First-principles data

## LaHfNi10 [Pmmm]
r2SCAN meta-GGA results
number of electrons in occupied 5d states per La atom: 2.6
EF-referenced center of mass of the occupied La 5d partial DOS: -2.86 eV
number of electrons in occupied 4f states per La atom: 0.3
EF-referenced center of mass of the occupied La 4f partial DOS: -1.85 eV
number of electrons in occupied 5d states per Hf atom: 3.0
EF-referenced center of mass of the occupied Hf 5d partial DOS: -3.01 eV

## Sr10FeRu4O20 [I4/m, tetragonal]
r2SCAN+U results
number of electrons in occupied 3d states per Fe atom: 5.7
EF-referenced center of mass of the occupied Fe 3d partial DOS: -6.63 eV
number of electrons in occupied 4d states per Ru atom: 5.8
EF-referenced center of mass of the occupied Ru 4d partial DOS: -4.30 eV
number of electrons in occupied 2p states per O atom: 5.1
EF-referenced center of mass of the occupied O 2p partial DOS: -3.67 eV